compound  system  theory  remark  Hf 4f7/2 core ionization energy (relative to the vacuum level of the surface with no adsorbate, calibrated using one experimental peak) [eV]
amorphous HfO$_{2}$ surface at a coverage of 6.7 OH per nm²  surface Hf atom (bonded to 7 O; 3.1 Å below the adsorbate-free surface's top heavy atom) beside intact adsorbed TiF4, coverage 0.84 per nm²  r2SCAN ΔSCF on r2SCAN+rVV10 geometries  its lab check passed, but had no case like this; one small patch, and a learned potential made the glass; partly dissociated, with a bond stretched by over 18%; its calibration, in a metal, may not carry over; a bond of the surface opens; less sure for a transition metal in a compound  21.08